Q: What does GGA-PBE give for tetragonal SnS$_{2}$ (stannic sulfide) [I-42d, No. 122] (ISPIN = 1)?
A: The formation energy is -0.32 eV/atom.
When SnS2 (P-3m1) is measured, the formation enthalpy is -153.6 kJ/mol, or -0.5307 eV/atom (298 K).

Q: What does r2SCAN+U give for monoclinic Mn$_{5}$LiO$_{10}$ [Cm, No. 8]?
A: The largest atomic moment is 3.22 μB, the magnetisation is 0.99 T and the lead of parallel spins over the best other order is 2.4 meV per magnetic atom.

Q: What does r²SCAN give for cubic BiNa$_{6}$H$_{2}$Br [Fm-3m, No. 225]?
A: The electronic permittivity by r2SCAN is 4.81.

Task: estimate the GGA-PBE result for orthorhombic Co$_{5}$Y$_{4}$ [Amm2, No. 38].
Answer: net magnetic moment 0.40 μB/atom